compound, case, theory, remark, (+2/0) CTL below the CBM [eV], (+2/0) CTL above the VBM [eV]
self-trapped-hole peroxide state (q = +2) in amorphous InGaZnO4, on atoms up to a few Å from a valence-band-edge O atom initially bound to Ga at 1.87 Å and to Zn at 1.94 and 2.07 Å, r2SCAN, "a learned potential made the glass; not checked against measurements, and a related check on crystals missed; one site in one model; the holes would rather be in the valence band", 1.37, -0.01